Simulation summary

orthorhombic Sn$_2$SiGeO$_8$ [#47], +1% biaxial strain in the (001) plane, other dimensions held | PBEsol | average electron effective mass: 0.20 m0
cubic CsPbF3 [Pm-3m], +1.5% uniaxial strain along [001], other dimensions held | PBEsol | average electron effective mass: 0.41 m0
Al2PAs [F-43m] | r2SCAN | average electron effective mass: 0.32 m0
galena (lead monosulfide), +1.6% uniaxial strain along [001] | PBE | average electron effective mass: 0.13 m0; vs measured: PbS (Fm-3m): electron mass = 0.16 m_e (300 K, n-type, 1-17e17 cm-3, apparent Faraday mass assuming spherical energy surfaces, Faraday rotation)